crystal; space group; case; method; result
Cd2Pb4SSe4Te; C2; +1.6% equibiaxial strain in (100); DFT (PBEsol); "ΔE vs. the undeformed cell 2.789 meV/atom; avg. in-plane stress (+ = tension) 1.077 GPa"
ErLiNiSn; F-43m; -; PET-OMat-S (machine-learned potential); V/N 17.2 Å^3/atom
Mg4Co2NiZn; R-3m; -; SevenNet-l3i5 (machine-learned potential); V/N 14.9 Å^3/atom
HfN2SiZr4; P-6m2; -; r2SCAN meta-GGA; V/N 16.7 Å^3/atom